CsNaFe2I8 (P-3) was studied in r²SCAN+U+rVV10, where its mean atomic spin moment of iron including its induced spin density equals 5 Bohr magnetons.
RbGaZrCl6 (P-31c) was studied in r²SCAN+rVV10, where its formation energy per atom equals -1.91 eV/atom.
Within r²SCAN, WCrCo2 (P4/mmm) is found to have a Fermi-level density of states of 0.52 per eV per atom.
Within r²SCAN, Ba2EuPoO6 (C2/m) is found to have a formation energy per atom of -2.43 eV/atom.
Within r²SCAN, LaGaF6 (Fm-3m) is found to have a n(Ga 4p) per atom summed over filled states of 0.5, an occupied Ga 4p band center relative to the valence band maximum of -2.60 eV, a n(F 2p) per atom summed over filled states of 5.5 and an occupied F 2p band center relative to the valence band maximum of -1.04 eV.
BaCaPd4In2 (P-6m2) was studied in r²SCAN, where its volume equals 23.3 Å³ per atom.
Ni4Pt5 (C2/m) was studied in r²SCAN, where its unscreened plasma frequency equals 4.91 eV, its Fermi velocity vF (rms) equals 3.41 ×10⁵ m/s, its product of resistivity and mean free path equals 8.68 ×10⁻¹⁶ Ω m², its smallest intraband plasma frequency equals 4.53 eV, its Drude plasma energy (maximum over directions) equals 5.37 eV and its best-axis ρλ equals 7.52 ×10⁻¹⁶ Ω m².
Within r²SCAN, HfGe2O6 (C2/c) is found to have a n(O 2p) per atom summed over filled states of 5.0 and an occupied O 2p band center relative to the valence band maximum of -2.03 eV.